DFT results

[DD-r2SCANH with spin-orbit coupling] LiBTeO5 (P21/c, no. 14): DD-r2SCANH minimum direct gap minus fundamental gap = 0.00 eV
[DD-r2SCANH with spin-orbit coupling] SnZrK2Te4 (P2/c, no. 13): DD-r2SCANH minimum direct gap minus fundamental gap = 0.03 eV
[DD-r2SCANH with spin-orbit coupling] zinc dihydride (ZnH2) (I-42d, no. 122): DD-r2SCANH minimum direct gap minus fundamental gap = 1.20 eV
[DD-r2SCANH with spin-orbit coupling] GeSi5C6 (P3m1, no. 156): DD-r2SCANH minimum direct gap minus fundamental gap = 1.51 eV
[DD-r2SCANH with spin-orbit coupling] ordered GeTe0.4S1.6 (I-4, no. 82): DD-r2SCANH minimum direct gap minus fundamental gap = 0.04 eV
[DD-r2SCANH with spin-orbit coupling] ZnMg2O3 (P4/mmm, no. 123): DD-r2SCANH minimum direct gap minus fundamental gap = 1.11 eV
[DD-r2SCANH with spin-orbit coupling] HfSr2O4 (P42/ncm, no. 138): DD-r2SCANH minimum direct gap minus fundamental gap = 0.04 eV
[DD-r2SCANH with spin-orbit coupling] ordered Mg0.5Hg0.5Ge0.5Si0.5As0.5P1.5 (P1, no. 1): DD-r2SCANH minimum direct gap minus fundamental gap = 0.01 eV